{"compound": "W2MoGe3Si3", "space_group": "Cm", "system": "neutral Ge vacancy (next to 2 Ge, 2 Mo, 3 Si and 3 W), 27-atom supercell, referenced to the pure elements", "method": "PET-OMAD-S (machine-learned potential)", "defect formation energy [eV]": 1.60}
{"compound": "Ta2VW3(110) slab", "space_group": "P4/mmm", "system": "4.5 Å thick film", "method": "DFT-r2SCAN", "mean distance to the nearest neighbour [Å]": 2.570, "distance between the film's outermost nuclei [Å]": 2.216, "shortest distance between two atoms [Å]": 2.467}
{"compound": "CaZr4Zn5(101) slab", "space_group": "P4/mmm", "system": "9.9 Å thick film", "method": "DFT-HSE06", "work function [eV]": 3.60}
{"compound": "NbCoSi(001) slab", "space_group": "P4/nmm", "system": "6.2 Å thick film", "method": "DFT-PBEsol", "work function [eV]": 3.59}
{"compound": "Ti12SnPb3", "space_group": "Imm2", "method": "DFT-HSE06", "calculated band gap [eV]": 0.00}
{"compound": "zirconium orthogermanate (ZrGeO4)", "space_group": "I41/a", "system": "Li replacing Zr, substitution level 1/8", "method": "DFT-HSE06", "calculated widest gap near the Fermi level [eV]": 4.594, "calculated gap between filled and empty levels [eV]": 0.114, "net spin moment of the cell [μB]": 3, "largest spin moment on one atom [μB]": 0.446}
{"compound": "MoSn4S10", "space_group": "C2/m", "system": "two-dimensional crystal, number of layers: 1", "method": "r2SCAN+rVV10", "remark": "doubtful: the cells may differ in a second way, such as a distortion that only some of them made, so their differences needn't come from the stated change", "work function [eV]": 6.39}
{"compound": "Y2Pd2Ga", "space_group": "P4/mbm", "method": "DFT-PBEsol", "density of states within about 0.4 eV of the Fermi level [states/eV per atom]": 0.612}
{"compound": "Mg3ZnO4", "space_group": "C2/m", "method": "DD-r2SCANH", "calculated widest gap near the Fermi level [eV]": 5.890, "calculated gap between filled and empty levels [eV]": 5.890}
{"compound": "VSnS4", "space_group": "C2/m", "system": "two-dimensional crystal, number of layers: 1", "method": "DFT (LDA)", "remark": "doubtful", "work function [eV]": 6.22}
{"compound": "BeHg2PbS4", "space_group": "P-42m", "method": "rMGGAC", "mean electron mass [electron masses]": 0.31}
{"compound": "Hf3Cu", "space_group": "P4/mmm", "system": "Mo replacing Hf (13-fold site), substitution level 1/24", "method": "BEEF-vdW", "density of states within about 0.4 eV of the Fermi level [states/eV per atom]": 0.924}
{"compound": "Na3LuCl6", "space_group": "R3", "system": "neutral Na vacancy (site 2 of 3), 30-atom cell", "method": "DFT-r2SCAN", "mean outward shift of the defect site's first shell of neighbours [Å]": 0.036, "largest shift of a host atom [Å]": 0.197}
{"compound": "Li9SbAs2", "space_group": "Immm", "method": "DFT-PBEsol", "remark": "doubtful", "mean electronic relative permittivity": 9.134, "long-wavelength refractive index (mean over directions)": 3.022}
{"compound": "α-divanadium pentoxide(100) slab", "space_group": "Pmmn", "system": "5.3 Å thick film", "method": "DFT-r2SCAN", "electron affinity [eV]": 5.84, "expt.": "V2O5 (Pmmn): electron affinity = 6.46 eV"}
{"compound": "Cd6S4SeTe", "space_group": "P1", "system": "In replacing Cd (next to 2 S, 1 Se and 1 Te), substitution level 1/12", "method": "PET-OMat-S (machine-learned potential)", "substitution energy [eV]": 0.49}
{"compound": "TaRu3Ge2", "space_group": "P4/mmm", "method": "DFT-HSE06", "calculated band gap [eV]": 0.00}
{"compound": "Cs2H2SSe", "space_group": "P-1", "method": "DFT-r2SCAN", "mean electron mass [electron masses]": 0.40}
{"compound": "In2NAs", "space_group": "Pmc21", "method": "WC", "density of states within about 0.4 eV of the Fermi level [states/eV per atom]": 0.089}
{"compound": "K2CaMgAs2", "space_group": "P-4m2", "system": "Sn replacing As, substitution level 1/8", "method": "DFT (LDA)", "net spin moment of the cell [μB]": 1, "largest spin moment on one atom [μB]": 0.181}
{"compound": "Pd6Au2Ag(100) slab", "space_group": "C2/m", "system": "8.4 Å thick film", "method": "DFT-r2SCAN", "mean distance to the nearest neighbour [Å]": 2.741, "distance between the film's outermost nuclei [Å]": 7.037, "shortest distance between two atoms [Å]": 2.703}
{"compound": "Na5CuO2S", "space_group": "P4/mmm", "system": "Mn replacing Cu, substitution level 1/4", "method": "DFT-r2SCAN", "net spin moment of the cell [μB]": 4, "largest spin moment on one atom [μB]": 3.867}
{"compound": "Pd2TeSe6", "space_group": "P-31m", "method": "optPBE-vdW", "remark": "doubtful: it includes the strain energy of another functional's geometry", "energy of formation [eV per atom]": -0.14}
{"compound": "Sc3InGaN5(010) slab", "space_group": "Imm2", "system": "6.8 Å thick film", "method": "HISS", "ionization potential [eV]": 4.79}